Simulation summary

compound & space group & case & method & result \\
\hline
rhombohedral TiTaSi$_{2}$ & R$\bar{3}$m, rhombohedral & - & DFT-PBEsol & orientationally averaged ρλ figure of merit 11.77 10⁻¹⁶ Ω m²; in-plane ρλ product 11.12 10⁻¹⁶ Ω m²; ρλ product along [001] 13.30 10⁻¹⁶ Ω m²; VRH Poisson's ratio 0.349; v$_{L}$ (polycrystal) 5.345 km s⁻¹; polycrystalline transverse sound velocity 2.571 km s⁻¹ \\
tetragonal In$_{2}$AlN$_{3}$ & I$\bar{4}$m2, tetragonal & +3.6% axial strain along [001] at fixed cross-section & PET-OMat-S (machine-learned potential) & strain-induced change in total energy 10.63 meV/atom; uniaxial stress σ (positive in tension) 6.682 GPa \\